DFT results

crystal & symmetry & case & functional & remark & result \\
\hline
V4Rh4Co & I4/mmm & - & HISS & - & electronic DOS in a window of about ±0.2 eV centered on the Fermi energy 0.611 states/eV per atom \\
monoclinic TiTa$_5$ & P2$_1$/m & - & EAM (force field) & - & atomic volume 17.9 Å³/atom \\
triclinic CuZn$_2$P$_2$O$_8$ & P-1 & (001) facet, 6.1 Å film & r²SCAN+D3(BJ) & - & specific surface energy 0.53 J m-2 \\
tetragonal ordered Cd$_{0.2}$Mg$_{0.8}$O & I-4 & - & Hartree-Fock & - & calculated energy gap 12.26 eV \\
Ga4AlAs5 & Cm & - & DFT (r2SCAN) & - & conduction-band effective mass 0.07 m_0 \\
tetragonal YbNi$_2$B$_2$C & I4/mmm & - & hybrid DFT (HSE06) & - & electronic DOS in a window of about ±0.2 eV centered on the Fermi energy 0.206 states/eV per atom \\
FrPbF3 & R3c & Ga substituting for Pb, 1 in 6 & DFT (r2SCAN) & - & net spin magnetic moment per cell 1 μB; highest spin magnetic moment among all atomic sites 0.392 μB \\
orthorhombic IrB & Pnma & (010) facet, 7.7 Å film & DFT (LDA) & - & work function 5.31 eV \\
NiCuAl4 & P-3m1 & (10-10) surface, 9.8 Å film & rev-vdW-DF2 & - & work function 4.27 eV \\
cubic Pd$_2$AuBi & Fm-3m & (110) facet, 4.6 Å film & DFT (r2SCAN) & - & work function 4.45 eV \\
monoclinic CuFeI$_4$ & C2 & neutral $\mathrm{V_{I}}$ defect (site 2 of 2), 36-atom cell & HISS & doubtful & calculated widest DOS gap near the Fermi level E$_F$ 1.788 eV \\
ScGeTe & - & (100)-oriented film, about 10 Å thick (on the ordered crystal's own axes), with S for the outermost Te & DFT-PBEsol & - & work function 4.23 eV \\
rhombohedral ordered Hf$_{0.5}$Zr$_{0.25}$Ti$_{0.25}$N & R-3m & (11-20) facet, 4.7 Å film & DFT (r2SCAN) & - & electronic DOS in a window of about ±0.2 eV centered on the Fermi energy 0.612 states/eV per atom \\
tetragonal Ca$_5$Zn$_4$Ge & P4/mmm & (110) facet, 10.1 Å film & DFT-PBEsol & - & specific surface energy 0.74 J m-2 \\
orthorhombic NbVO$_5$ & Pnma & $\mathrm{Cd_{V}}$ defect, 1 in 4 & DFT (r2SCAN) & - & cell parameter a 12.23 angstrom; cell length b 5.595 angstrom; unit-cell parameter c 7.041 angstrom; ⟨d⟩ from the doped site to its 4 NNs 2.134 angstrom; relative change in mean atomic volume 3.958 % \\
SbSeO & - & $\mathrm{Pb_{Sb}}$ defect in a sheet, 1 in 10 & MACE-MPA-0 (machine-learned potential) & - & ΔE$_{sub}$ -0.28 eV \\
orthorhombic Fe$_2$Pt$_3$ & Fdd2 & neutral $\mathrm{V_{Pt}}$ defect (site 1 of 2), 30-atom cell & DFT (r2SCAN) & - & mean outward relaxation of the nearest neighbours around the defect -0.066 angstrom; largest displacement of a host atom 0.153 angstrom \\
trigonal Zr$_2$Sn$_2$PtS$_{10}$ & P3m1 & neutral $\mathrm{V_{S}}$ defect (site 7 of 10), 45-atom cell, from the pure elements & PET-OMat-S+D3(BJ) (machine-learned potential) & - & defect formation enthalpy ΔH$_f$ 1.77 eV \\
tetragonal ordered Mg$_{0.5}$Zn$_{0.5}$O & P4/nmm & $\mathrm{Ga_{Zn}}$ defect, 1 in 8 & DFT (r2SCAN) & - & cell parameter a 3.011 angstrom; unit-cell parameter c 8.533 angstrom; ⟨d⟩ from the doped site to its 6 NNs 2.052 angstrom; relative change in mean atomic volume 1.577 % \\
tetragonal NbV$_4$Fe$_5$ & P4/mmm & (110) facet, 5.9 Å film & DFT (r2SCAN) & doubtful & specific surface energy 2.39 J m-2 \\
tetragonal CrAu$_3$ & I4/mmm & neutral $\mathrm{Cr_{Au}}$ defect (site 2 of 3), 32-atom cell, Cr-rich & PET-OMat-S (machine-learned potential) & doubtful & defect formation enthalpy ΔH$_f$ 0.96 eV \\
orthorhombic RuCo$_2$Ni$_2$Al$_5$ & Amm2 & (010) facet, 4.0 Å film & hybrid DFT (HSE06) & - & calculated energy gap 0.00 eV \\
tetragonal Ag$_2$CuAl & P4mm & (110) facet, 8.5 Å film & hybrid DFT (HSE06) & - & calculated energy gap 0.00 eV \\
rhombohedral La$_4$ZnAl$_2$ & R-3m & - & DFT-PBEsol & - & single-crystal elastic constant C33 80.37 GPa; single-crystal elastic constant C44 13.84 GPa; ν (Hill average) 0.334; longitudinal sound velocity v$_l$ (polycrystalline) 3.371 km/s; shear sound speed (polycrystalline) 1.685 km/s; Θ$_D$ (elastic) 183.8 K \\